Calculated properties

| compound | space group | functional | remark | result |
|---|---|---|---|---|
| tetragonal Cu3SiTe4 | I-42m | r2SCAN+rVV10 | metallic, and in good metals electrons carry most of the heat | bulk-to-shear modulus ratio 2.90; longitudinal wave speed cL 3.94 km/s; transverse sound velocity 1.92 km/s; vm 2.15 km/s; θ_Debye 218 K; κ_min 0.50 W m⁻¹ K⁻¹ |
| Zr2PdAl3 | P63/mmc | r2SCAN | - | EFG Vzz (Zr) 1.20 ×10²¹ V/m²; Zr quadrupolar asymmetry parameter ηQ 0.00; Zr quadrupolar coupling constant CQ (absolute value) 5.09 MHz; highest pure quadrupole resonance frequency of zirconium 1.53 MHz; EFG Vzz (Pd) 3.59 ×10²¹ V/m²; Pd quadrupolar asymmetry parameter ηQ 0.00 |